First-principles data

| formula | system | functional | remark | log base 10 of the number of barrier crossings per second per open site from the gas at 250 °C and 1 Torr | log base 10 of the number of barrier crossings per second per open site from the gas at 600 °C and 1 Torr | log10 of the forward rate constant (s⁻¹) at 25 °C, starting from the adsorbed reactant | log10 of the forward rate constant (s⁻¹) at 250 °C, starting from the adsorbed reactant | log10 of the forward rate constant (s⁻¹) at 600 °C, starting from the adsorbed reactant |
|---|---|---|---|---|---|---|---|---|
| β-Si3N4(10-10) with 4.5 NH2 and 4.5 NH per nm² | etch step (*N)2SiF2 + HF(g) → (*N)SiF3 + *NH (HF breaking the Si-N back bond, with a neighbouring group of the surface as the proton's relay; once the site has reacted with 1 HF), 1.32 nm² cell | transition-state theory on HSE06-D3(BJ)//r2SCAN+rVV10 with a ωB97M-V cluster correction | r2SCAN+rVV10 missed its lab check on barriers | -4.7 | -1.6 | -13.9 | -2.5 | 3.5 |